Calculated properties

We ran LDA on HfZrTi2Ge4Si4 (C222) (remark: doubtful: it includes the strain energy of another functional's geometry) and found that its energy of mixing from ZrTiGe2Si2 and HfTiGe2Si2 in the F222 structure is 0.110 meV/atom.